[r2SCAN+SOC + Boltzmann transport with a constant mean free path] LaRhIn2 (space group Cmcm), crystal structure from r2SCAN, cell edges a, c, b in order of increasing length (remark: the same calculation in r2SCAN missed its lab check): apparent carrier density from the size of the mean Hall coefficient at 295 K = 5.30 ×10²² cm⁻³, Hall mobility at 295 K per nm of mean free path = 0.583 cm²/(V s)
[r2SCAN + Boltzmann transport with a constant mean free path] Lu2Pt (space group Pnma), r²SCAN geometry, b < a < c setting (remark: this method missed its lab check; the bands' parts of the mean Hall coefficient nearly cancel, so unequal scattering could change even its sign; so anisotropic that a polycrystal's value can lie far from the mean): apparent carrier density from the size of the mean Hall coefficient at 295 K = 10.8 ×10²² cm⁻³, Hall mobility at 295 K per nm of mean free path = 0.260 cm²/(V s)
[PBEsol + Boltzmann transport with a constant mean free path] ScNiSn (space group Pnma), r²SCAN geometry, b < a < c setting (remark: the same calculation in r2SCAN missed its lab check; so anisotropic that a polycrystal's value can lie far from the mean): apparent carrier density from the size of the mean Hall coefficient at 295 K = 1.85 ×10²² cm⁻³, Hall mobility at 295 K per nm of mean free path = 1.94 cm²/(V s)
[r2SCAN+SOC + Boltzmann transport with a constant mean free path] TaSn2 (space group Fddd), crystal structure from r²SCAN, cell edges a, b, c in order of increasing length (remark: the same calculation in r2SCAN missed its lab check): apparent carrier density from the size of the mean Hall coefficient at 295 K = 4.25 ×10²² cm⁻³, Hall mobility at 295 K per nm of mean free path = 0.729 cm²/(V s)
[LAK + Boltzmann transport with a constant mean free path] Au2InGa2 (space group P63/mmc), r2SCAN-optimized geometry (remark: the same calculation in r2SCAN missed its lab check): apparent carrier density from the size of the mean Hall coefficient at 295 K = 10.9 ×10²² cm⁻³, Hall mobility at 295 K per nm of mean free path = 0.457 cm²/(V s)
[r2SCAN + Boltzmann transport with a constant mean free path] MgIr2 (space group P63/mmc), r2SCAN structure (remark: this method missed its lab check): apparent carrier density from the size of the mean Hall coefficient at 295 K = 2.57 ×10²² cm⁻³, Hall mobility at 295 K per nm of mean free path = 2.23 cm²/(V s)
[PBEsol + Boltzmann transport with a constant mean free path] LaPdIn2 (space group Cmcm), crystal structure from r2SCAN, cell edges a, c, b in order of increasing length (remark: the same calculation in r2SCAN missed its lab check): apparent carrier density from the size of the mean Hall coefficient at 295 K = 5.12 ×10²² cm⁻³, Hall mobility at 295 K per nm of mean free path = 0.715 cm²/(V s)
[r2SCAN + Boltzmann transport with a constant mean free path] β-Pd2As, r2SCAN-optimized geometry (remark: this method missed its lab check; the bands' parts of the mean Hall coefficient nearly cancel, so unequal scattering could change even its sign): apparent carrier density from the size of the mean Hall coefficient at 295 K = 29.0 ×10²² cm⁻³, Hall mobility at 295 K per nm of mean free path = 0.148 cm²/(V s)